Computed values

LC-ωPBE-D3(BJ)/SMD//B3LYP-D4 run on aqueous SiH2(GeH3)-GeH3 + F⁻ reaction (Si–Ge cleavage, SiGe cluster model), explicit solvation by 4 further H2O, 1 mol dm⁻³ etchant, by an associative mechanism (remark: this method missed its lab check) finished: Gibbs free energy of the product complex relative to the separated reactants at 25 °C = -6.2 kJ mol⁻¹
r2SCAN-D4/SMD//B3LYP-D4 run on HF attack on an In(OH)2(H2O)-PH2 cluster representing InP with In–P bond rupture in aqueous medium, 4 additional explicit waters, etchant concentration 1 mol/L, via initial coordination of the entering group to the metal (remark: this method missed its lab check; includes the metal's uptake of water; the metal may hold too few waters) finished: Gibbs free energy of the product complex relative to the separated reactants at 25 °C = -12.8 kJ mol⁻¹
ωB97M-V/C-PCM//B3LYP-D4 run on In–N bond oxidation in In(OH)2(H2O)-NH2 (InN cluster model) by aqueous Br2, extra explicit H2O: 3, etchant: 1 mol/L, reaction type: multistep oxidation (remark: this method missed its lab check; includes the metal's uptake of water; the metal may hold too few waters) finished: Gibbs free energy of the product complex relative to the separated reactants at 25 °C = -100.0 kJ mol⁻¹
LC-ωPBE-D3(BJ)/SMD//B3LYP-D4 run on breaking of the silicon-silicon bond in SiH2(SiH3)-SiH3 (a molecular model of silicon) by the F⁻ ion in water, explicit solvation by 6 further H2O, 1 mol dm⁻³ etchant, by an associative mechanism (remark: this method missed its lab check) finished: Gibbs free energy of the product complex relative to the separated reactants at 25 °C = -24.8 kJ mol⁻¹
ωB97M-V/C-PCM//B3LYP-D4 run on aqueous cleavage of the Si-Si bond of Si(OH)F-Si on an edge of a ten-atom cage cut from silicon and capped with H, as on a (100) face (a cluster model of silicon) by acid hydrolysis with H3O⁺, explicit solvation by 3 further H2O, 1 mol dm⁻³ etchant, by an associative mechanism (remark: this method missed its lab check; probably too high, as the hydronium must stay beside the bond) finished: Gibbs free energy of the product complex relative to the separated reactants at 25 °C = -45.9 kJ mol⁻¹
PBE0-D3(BJ)/SMD//B3LYP-D4 run on aqueous acid attack by H3O⁺ on cluster-modeled GeO2 (Ge(OH)3-OGe(OH)3) with hydrolytic Ge-O bond rupture, 1 extra explicit H2O, 1 M etchant, associative mechanism (remark: this method missed its lab check; with so few waters the separated reactants lie too high, so the etchant seems too reactive) finished: Gibbs free energy of the product complex relative to the separated reactants at 25 °C = 21.3 kJ mol⁻¹
ωB97M-V/SMD//B3LYP-D4 run on Si–Si bond breaking by HF attack on Si(OH)3-SiH2SiH3 in water (cluster model for Si), explicit solvation by 3 further H2O, 1 mol dm⁻³ etchant, by an associative mechanism (remark: this method missed its lab check) finished: Gibbs free energy of the product complex relative to the separated reactants at 25 °C = -110.2 kJ mol⁻¹
PBE0-D3(BJ)/SMD//B3LYP-D4 run on Ti-N cleavage by aqueous HF2⁻ etchant on surface-oxidized Ti nitride (surface cluster model Ti(OH)3-NHTi(OH)3), 3 additional explicit waters, etchant concentration 1 mol/L, via initial coordination of the entering group to the metal (remark: this method missed its lab check; includes the metal's uptake of water; the metal may hold too few waters; forms with a further bridge, which can be much lower, were left out) finished: Gibbs free energy of the product complex relative to the separated reactants at 25 °C = -121.0 kJ mol⁻¹
PBE0-D3(BJ)/SMD//B3LYP-D4 run on aqueous cleavage of the Sn-O bond of Sn(OH)3-OZn(OH)(H2O)2 (a cluster model of an oxide of In, Ga, Zn or Sn, such as IGZO or ITO) by oxalic acid, 3 additional explicit waters, etchant concentration 1 mol/L, via initial coordination of the entering group to the metal (remark: this method missed its lab check; includes the metal's uptake of water; the metal may hold too few waters; forms with a further bridge, which can be much lower, were left out) finished: Gibbs free energy of the product complex relative to the separated reactants at 25 °C = -153.7 kJ mol⁻¹
r2SCAN-D4/SMD//B3LYP-D4 run on Ga-As bond-breaking step in wet etching of GaAs (modeled by the Ga(OH)2(H2O)-AsH2 cluster) by liquid water, hydrolysis in pure H₂O, 3 explicit waters in addition to the reactants (remark: this method missed its lab check; includes the metal's uptake of water; the metal may hold too few waters) finished: Gibbs free energy of the product complex relative to the separated reactants at 25 °C = -1.9 kJ mol⁻¹
PBE0-D3(BJ)/SMD//B3LYP-D4 run on the aqueous cleavage of the W-O bond of WO2(OH)-OWO2OH (a cluster model of WO3) by F⁻, 4 further explicit waters, etchant at 1 mol/L, a path on which the metal first binds the new group (remark: this method missed its lab check; includes the metal's uptake of water; the metal may hold too few waters; forms with a further bridge, which can be much lower, were left out) finished: Gibbs free energy of the product complex relative to the separated reactants at 25 °C = -57.8 kJ mol⁻¹
r2SCAN-D4/SMD//B3LYP-D4 run on the aqueous cleavage of the Sn-O bond of Sn(OH)3-OSi(OH)3 (a cluster model of a silicate of Sn) by acid hydrolysis with H3O⁺, 3 further explicit waters, etchant at 1 mol/L, hydrolysis (remark: this method missed its lab check; includes the metal's uptake of water; the metal may hold too few waters; forms with a further bridge, which can be much lower, were left out) finished: Gibbs free energy of the product complex relative to the separated reactants at 25 °C = -31.1 kJ mol⁻¹
r2SCAN-D4/SMD//B3LYP-D4 run on HF attack on a SiF3-OSi(OH)3 cluster representing SiO2 with Si–O bond rupture in aqueous medium, explicit solvation by 2 further H2O, 1 mol dm⁻³ etchant, by an associative mechanism (remark: this method missed its lab check) finished: Gibbs free energy of the product complex relative to the separated reactants at 25 °C = 7.1 kJ mol⁻¹
LC-ωPBE-D3(BJ)/SMD//B3LYP-D4 run on OH⁻-induced Si–Si cleavage of Si(OH)3-SiH2F in water (cluster model for Si), explicit solvation by 3 further H2O, 1 mol dm⁻³ etchant, by an associative mechanism (remark: this method missed its lab check) finished: Gibbs free energy of the product complex relative to the separated reactants at 25 °C = -123.4 kJ mol⁻¹
ωB97M-V/SMD//B3LYP-D4 run on the aqueous cleavage of the In-O bond of [In(OH)3-OSi(OH)3]⁻ (a cluster model of a silicate of In) by HF, 3 further explicit waters, etchant at 1 mol/L, a path on which the metal first binds the new group (remark: this method missed its lab check; includes the metal's uptake of water; the metal may hold too few waters; forms with a further bridge, which can be much lower, were left out) finished: Gibbs free energy of the product complex relative to the separated reactants at 25 °C = -26.2 kJ mol⁻¹
PBE0-D3(BJ)/SMD//B3LYP-D4 run on aqueous cleavage of the Zn-O bond of Zn(OH)(H2O)2-OGa(OH)2(H2O) (a cluster model of an oxide of In, Ga, Zn or Sn, such as IGZO or ITO) by water, hydrolysis in pure H₂O, 3 explicit waters in addition to the reactants (remark: this method missed its lab check; includes the metal's uptake of water; the metal may hold too few waters; forms with a further bridge, which can be much lower, were left out) finished: Gibbs free energy of the product complex relative to the separated reactants at 25 °C = 2.7 kJ mol⁻¹